Computed values

r²SCAN+rVV10 run on slab of hexagonal wurtzite Zn0.67Mg0.33O(0001) in contact on both sides with the N-terminated surface of short-circuited WN(0001) electrodes, 8 cation planes thick, ordered alloy with zigzag chains of the rarer cation, NiAs-type WN strained to fit the film, abrupt single-domain model, at the interface that the polarization points toward (remark: not checked against measurements; an electrode reconstructed) finished: areal density of contacts from the film's Zn to the electrode's N = 7.3 per nm², shortest length of contacts from the film's Zn to the electrode's N = 2.11 Å, mean length of contacts from the film's Zn to the electrode's N = 2.11 Å, areal density of contacts from the film's Mg to the electrode's N = 7.3 per nm², shortest length of contacts from the film's Mg to the electrode's N = 2.27 Å, mean length of contacts from the film's Mg to the electrode's N = 2.30 Å